In2ClF in Pmc21
functional: r²SCAN+rVV10
volume: 24.4 Å³ per atom

orthorhombic Ta₂N₃Cl in Fmmm
functional: r²SCAN
volume: 16.0 Å³ per atom

rhombohedral Ta₂Cr₃Ge in R3̄m
functional: r²SCAN
volume: 13.9 Å³ per atom

hexagonal CuBeAlSi₂S₇ in P6₁
functional: r²SCAN
volume: 21.4 Å³ per atom